formula & system & theory & remark & length of the shortest iridium–iridium bond [Å] & length of the longest iridium–iridium bond [Å] & surface–adsorbate Ir–C bond length [Å] \\
\hline
bare Ir(111) & surface Ir atom (bonded to 9 Ir, and to C of the adsorbate; 0.1 Å above the adsorbate-free surface's top heavy atom) beside the adsorbed product of the step RuCp2 → Ru(C5H5)* + C5H5*, coverage 0.98 per nm² & r2SCAN+rVV10 & the product may have lower forms & 2.68 & 2.77 & 2.11 \\